Computed values

compound	system	method	result
TS2, oxidation of Si-Ge by the HO₂⁻ ion in water, cluster SiH₂(GeH₃)-GeH₃ (model of SiGe)	no further explicit waters, etchant at 1 mol/L, multistep oxidation; at this point: Ge-O forms, Si-Ge breaks and O-O breaks	ωB97M-V/SMD//B3LYP-D4	Si-Ge Wiberg bond order (bond to the leaving group) 0.57; intrinsic atomic orbital charge on the central Si 0.68 e; intrinsic atomic orbital charge on the leaving Ge 0.06 e
the transition state in the aqueous oxidation of the Si-Ge bond of Si(GeH3)3-GeH3 (a cluster model of SiGe) by peracetic acid with HF	3 further explicit waters, etchant at 1 mol/L, its parts already together, one-step oxidation; at this point: Si-O forms, Ge-O forms, Si-Ge breaks, O-O breaks and 3 H transfers	ωB97M-V/SMD//B3LYP-D4	Si-Ge Wiberg bond order (bond to the leaving group) 0.80; intrinsic atomic orbital charge on the central Si 0.35 e; intrinsic atomic orbital charge on the leaving Ge 0.22 e; Si-O Wiberg bond order (forming bond) 0.39
first TS on the Si–Ge cleavage pathway for F⁻ attack on the SiGe model cluster Si(GeH₃)(OH)₂-GeH₃ in aqueous solution	4 further explicit waters, etchant at 1 mol/L, associative path; at this point: Si-F forms	ωB97M-V/SMD//B3LYP-D4	Si-Ge Wiberg bond order (bond to the leaving group) 0.83; intrinsic atomic orbital charge on the central Si 1.23 e; intrinsic atomic orbital charge on the leaving Ge 0.08 e; Si-F Wiberg bond order (forming bond) 0.21